1. amorphous InGaZnO4 (cooled at 270 K/ps), O atom (bonded to 3 In and 1 Zn at 2.00 to 2.22 Å), defect-free, quenched sample 6: r2SCAN with semicore states (remark: such values missed their lab check; a learned potential made the glass; the sign means little, as η is near 1) C_Q (e²qQ/h) of ¹⁷O -1.90 MHz
2. a-InGaZnO (In:Ga:Zn = 3:2:1), O atom (bonded to 1 In, 1 Ga and 1 Zn; 3.24 Å from the defect) at an O vacancy (charge 0; the missing O was bonded to 3 In and 1 Ga; nearest metals Ga at 1.4 Å, In at 1.8 Å, In at 2.3 Å, In at 2.9 Å and Ga at 3.7 Å): HSE06 on r2SCAN geometries (remark: such values missed their lab check; a learned potential made the glass; the structure isn't a minimum in HSE06) C_Q (e²qQ/h) of ¹⁷O 5.20 MHz
3. a-InGaZnO (In:Ga:Zn = 5:1:6), O atom (bonded to 2 In, 1 Ga and 1 Zn; 3.32 Å from the defect) at interstitial H (charge +1; as a hydroxyl; nearest metals Zn at 2.2 Å, Zn at 2.5 Å, In at 2.6 Å, In at 2.7 Å and Ga at 2.9 Å): LAK on r2SCAN geometries (remark: such values missed their lab check; a learned potential made the glass) C_Q (e²qQ/h) of ¹⁷O -2.68 MHz
4. In-Ga-O in the amorphous phase (In:Ga at. ratio 2:1), O atom (bonded to 3 In at 2.09 to 2.15 Å), no defects, quench #1: HSE06 on r2SCAN geometries (remark: such values missed their lab check; a learned potential made the glass) C_Q (e²qQ/h) of ¹⁷O 5.30 MHz
5. a-InGaZnO (In:Ga:Zn = 4:2:3), O atom (bonded to 3 Ga and 1 Zn; 3.55 Å from the defect) at interstitial H (charge +1; as a hydroxyl; nearest metals Ga at 2.3 Å, Zn at 2.4 Å, Ga at 2.8 Å, In at 3.1 Å and Zn at 3.2 Å): LAK on r2SCAN geometries (remark: such values missed their lab check; a learned potential made the glass) C_Q (e²qQ/h) of ¹⁷O -2.07 MHz
6. In-Zn-O in the amorphous phase (In:Zn at. ratio 1:3), O atom (bonded to 1 In and 3 Zn; 2.91 Å from the defect) at an O vacancy holding two H (charge 0; as two H on metals; the missing O was bonded to 2 In and 2 Zn; nearest metals Zn at 1.9 Å, Zn at 2.3 Å, In at 2.4 Å, In at 2.6 Å and Zn at 2.7 Å): DFT-r2SCAN (remark: such values missed their lab check; a learned potential made the glass; includes a lasting rearrangement of the glass; the sign means little, as η is near 1) C_Q (e²qQ/h) of ¹⁷O 2.02 MHz, electric-field-gradient (EFG) asymmetry η 0.90
7. amorphous In-Ga-Zn oxide (In:Ga:Zn = 2:1:2), O atom (bonded to 2 In, 1 Ga and 1 Zn; 2.35 Å from the defect) at interstitial H (charge -1; as a hydroxyl; nearest metals Zn at 2.5 Å, In at 2.7 Å, Ga at 2.7 Å, Ga at 2.9 Å and Ga at 3.0 Å): LAK on r2SCAN geometries (remark: such values missed their lab check; a learned potential made the glass; it may ionize in a larger cell; metals trap two of the electrons, and in HSE06 such forms are almost never as stable as charge +1; includes a lasting rearrangement of the glass; the sign means little, as η is near 1) C_Q (e²qQ/h) of ¹⁷O 2.16 MHz
8. amorphous Ga2O3, O atom (bonded to 3 Ga; 2.41 Å from the defect) at an O vacancy holding two H (charge +2; as one H on metal and a hydroxyl; the missing O was bonded to 4 Ga; nearest metals Ga at 1.8 Å, Ga at 2.1 Å, Ga at 2.2 Å, Ga at 2.4 Å and Ga at 3.3 Å): LAK on r2SCAN geometries (remark: such values missed their lab check; a learned potential made the glass) C_Q (e²qQ/h) of ¹⁷O 4.96 MHz
9. In-Ga-O in the amorphous phase (In:Ga at. ratio 1:1), O atom (bonded to 3 Ga; 2.64 Å from the defect) at interstitial H (charge +1; as a hydroxyl; nearest metals Ga at 2.5 Å, Ga at 2.7 Å, In at 2.7 Å, In at 2.7 Å and Ga at 2.8 Å): LAK on r2SCAN geometries (remark: such values missed their lab check; a learned potential made the glass) C_Q (e²qQ/h) of ¹⁷O 5.65 MHz
10. In2O3 in the amorphous state, O atom (bonded to 4 In at 2.07 to 2.36 Å), no defects, quench #2: r2SCAN with semicore states (remark: such values missed their lab check; a learned potential made the glass) C_Q (e²qQ/h) of ¹⁷O 2.85 MHz